Calculated properties

Within r2SCAN+U+rVV10, rhombohedral CrCl₃ is found to have an exfoliation energy (E_exf) of 13.0 meV/Å².

PdTiTe₂ [P2₁/c] was studied in r2SCAN+rVV10, where its exfoliation energy (E_exf) equals 21.8 meV/Å².

Within optB86b-vdW, Sb2TeS2 [R3m] is found to have an exfoliation energy (E_exf) of 25.5 meV/Å².

Ni₁₁Ge₂Se₄ [P4mm] was studied in r2SCAN+rVV10, where its exfoliation energy (E_exf) equals 30.9 meV/Å².

Within r2SCAN+D4, HfTe₅ [Cmcm] is found to have an exfoliation energy (E_exf) of 13.34 meV/Å².

2H-WTe2 [P63/mmc] was studied in r2SCAN+D4, where its exfoliation energy (E_exf) equals 20.4 meV/Å² and its exfoliation energy E_exf (dispersion term omitted) equals 4.77 meV/Å².

Within r2SCAN+U+rVV10, Mn7Sb10O18I8 [P-1] is found to have an exfoliation energy (E_exf) of 16.8 meV/Å².

Within r2SCAN+D4, VS₂Cl₂ [P-1] is found to have an exfoliation energy (E_exf) of 12.2 meV/Å².

Ta₃Te₂ [I4/mmm] was studied in r2SCAN+D4, where its exfoliation energy (E_exf) equals 23.2 meV/Å² and its exfoliation energy E_exf (dispersion term omitted) equals 8.62 meV/Å².

Within r2SCAN+rVV10, ε-InSe [P-6m2] is found to have an exfoliation energy (E_exf) of 15.4 meV/Å² and an exfoliation energy E_exf (dispersion term omitted) of 3.17 meV/Å².

V₂O₃(OH)₂ [C2/m] was studied in r2SCAN+U+rVV10, where its exfoliation energy (E_exf) equals 60.2 meV/Å².

orthorhombic PdSe₂ was studied in r2SCAN+rVV10, where its exfoliation energy (E_exf) equals 26.6 meV/Å².

Within r2SCAN+U+rVV10, Ni₃Si₂O₅(OH)₄ [P31m] is found to have an exfoliation energy (E_exf) of 38.07 meV/Å².

Ge₃Te₄ [R-3m] was studied in r2SCAN+D4, where its exfoliation energy (E_exf) equals 18.8 meV/Å² and its exfoliation energy E_exf (dispersion term omitted) equals 7.27 meV/Å².

ZrW₂O₈ [P-3m1] was studied in r2SCAN+rVV10, where its exfoliation energy (E_exf) equals 34.0 meV/Å² and its exfoliation energy E_exf (dispersion term omitted) equals 17.28 meV/Å².

CrP₂Se₆ [R3] was studied in r2SCAN+rVV10, where its exfoliation energy (E_exf) equals 17.0 meV/Å² and its exfoliation energy E_exf (dispersion term omitted) equals 3.33 meV/Å².

Sn3Te4 [R-3m] was studied in r2SCAN+rVV10, where its exfoliation energy (E_exf) equals 21.5 meV/Å² and its exfoliation energy E_exf (dispersion term omitted) equals 6.89 meV/Å².

Ho2NBr2 [R-3m] was studied in r2SCAN+rVV10, where its exfoliation energy (E_exf) equals 17.12 meV/Å².

Within r2SCAN+rVV10, VS₃ [P2₁/m] is found to have an exfoliation energy (E_exf) of 22.06 meV/Å².

Within optB86b-vdW, kawazulite (Bi₂Te₂Se) is found to have an exfoliation energy (E_exf) of 22.7 meV/Å², an isolated-layer ionization energy IE (work function if metallic) of 5.54 eV, a 2D magnetization M2D of a freestanding layer of 0 μB per nm², a theoretical ΔE (lowest direct gap − fundamental gap, free-standing 1L) of 0.33 eV and a theoretical bulk-to-monolayer band-gap widening of 0.73 eV.

AsS2 [C2/m] was studied in rev-vdW-DF2, where its exfoliation energy (E_exf) equals 21.2 meV/Å².

Zr₂GeAsTe₂ [P-4m2] was studied in r2SCAN+rVV10, where its exfoliation energy (E_exf) equals 25.6 meV/Å² and its exfoliation energy E_exf (dispersion term omitted) equals 6.24 meV/Å².

Within r2SCAN+rVV10, InTeSe [C2/m] is found to have an exfoliation energy (E_exf) of 24.8 meV/Å².

MnAlCl₆ [C2] was studied in r2SCAN+rVV10, where its exfoliation energy (E_exf) equals 12.2 meV/Å².